Computed values

ωB97M-V//ωB97X-D3(BJ) run on gas-phase dissociative ionization e⁻ + SiHEt2 → SiHEt + C2H5⁺ + 2 e⁻ (remark: not checked against measurements) finished: thermodynamic threshold energy at 0 K = 10.43 eV
B2GP-PLYP-D3(BJ)//ωB97X-D3(BJ) run on the gas-phase dissociative ionization e⁻ + SbH2Ph → SbH2⁺ + Ph + 2 e⁻ (remark: not checked against measurements) finished: thermodynamic threshold energy at 0 K = 11.47 eV
ωB97M-V//ωB97X-D3(BJ) run on gas-phase dissociative electron attachment e⁻ + tBuNHNH2 → CH3C(CH2)(CH3)NHNH2 + H⁻, parent molecule: tert-butylhydrazine (remark: not checked against measurements) finished: thermodynamic threshold energy at 0 K = 3.55 eV
PBE0-D3(BJ)//ωB97X-D3(BJ) run on gas-phase EI fragmentation pathway CCl2I2 + e⁻ → CCl2I + I⁺ + 2e⁻ finished: thermodynamic threshold energy at 0 K = 11.87 eV
ωB97M-V//ωB97X-D3(BJ) run on the gas-phase ion-pair formation e⁻ + SnMe3(OPh) → SnMe2(OPh)⁺ (rearranged) + CH3⁻ + e⁻ (remark: not checked against measurements) finished: thermodynamic threshold energy at 0 K = 9.42 eV
B2GP-PLYP-D3(BJ)//ωB97X-D3(BJ) run on the gas-phase ion-pair formation e⁻ + YF3 → YF2⁺ + F⁻ + e⁻ (remark: not checked against measurements) finished: thermodynamic threshold energy at 0 K = 9.80 eV
ωB97M-V//ωB97X-D3(BJ) run on the gas-phase dissociative ionization e⁻ + NiCl2(thf) → NiCl2⁺ + THF + 2 e⁻, thf: tetrahydrofuran (remark: not checked against measurements; a ground state's spin is unsure; spin-contaminated) finished: thermodynamic threshold energy at 0 K = 12.44 eV
B2GP-PLYP-D3(BJ)//ωB97X-D3(BJ) run on gas-phase EI fragmentation pathway CH3CHF + e⁻ → CH3CH + F⁺ + 2e⁻, parent molecule: 1-fluoroethyl radical (remark: not checked against measurements; a ground state's spin is unsure) finished: thermodynamic threshold energy at 0 K = 22.52 eV
PBE0-D3(BJ)//ωB97X-D3(BJ) run on gas-phase dissociative ionization e⁻ + GeMe2(OMe)2 → GeMe2(OMe) + OCH3⁺ (rearranged) + 2 e⁻ (remark: not checked against measurements) finished: thermodynamic threshold energy at 0 K = 11.18 eV
B2GP-PLYP-D3(BJ)//ωB97X-D3(BJ) run on B–S bond scission on electron attachment to gas-phase BS giving B⁻ and neutral S (remark: not checked against measurements) finished: thermodynamic threshold energy at 0 K = 5.50 eV
PBE0-D3(BJ)//ωB97X-D3(BJ) run on fragmentation of an isolated HfCl2(NH2)2 molecule into HfCl2(NH2)⁻ and NH2 upon electron attachment (remark: not checked against measurements) finished: thermodynamic threshold energy at 0 K = 3.67 eV
ωB97M-V//ωB97X-D3(BJ) run on gas-phase dissociative ionization e⁻ + Ir(acac)(C2H4) → Ir(acac) + C2H4⁺ + 2 e⁻, acac: acetylacetonato (remark: not checked against measurements) finished: thermodynamic threshold energy at 0 K = 12.70 eV
CCSD(T)//ωB97X-D3(BJ) run on the gas-phase dissociative electron attachment e⁻ + SnMe2(OH) → SnMe2 + OH⁻ (remark: not checked against measurements) finished: thermodynamic threshold energy at 0 K = 1.05 eV
r2SCAN-D4//ωB97X-D3(BJ) run on Ir⁺ + O2CH + 2e⁻ product channel in the electron ionization of gas-phase Ir(O2CH) (remark: not checked against measurements; a ground state's spin is unsure) finished: thermodynamic threshold energy at 0 K = 11.90 eV
ωB97M-V//ωB97X-D3(BJ) run on the gas-phase ion-pair formation e⁻ + AlF(NH2)2 → Al(NH2)2⁺ + F⁻ + e⁻ (remark: not checked against measurements) finished: thermodynamic threshold energy at 0 K = 10.09 eV
r2SCAN-D4//ωB97X-D3(BJ) run on gas-phase ion-pair formation e⁻ + InH2(NMe3) → InH(NMe3)⁺ + H⁻ + e⁻ (remark: not checked against measurements) finished: thermodynamic threshold energy at 0 K = 7.66 eV